CdSnAsSb in R3m, +3% uniaxial strain along [0001]
functional: PET-OMat-S (machine-learned potential)
strain energy: 4.660 meV/atom
uniaxial tensile stress (negative in compression): 1.453 GPa

NbN in I41md, -2.4% biaxial strain in the (001) plane
functional: PBEsol
strain energy: 33.46 meV/atom
avg. in-plane stress (+ = tension): -21.53 GPa